Calculated properties

## RbLiCmO3 in Cmcm
DFT-r2SCAN results
absolute value of eQV_zz/h at the lithium nucleus: 0.126 MHz
highest-frequency Li NQR line: 0.063 MHz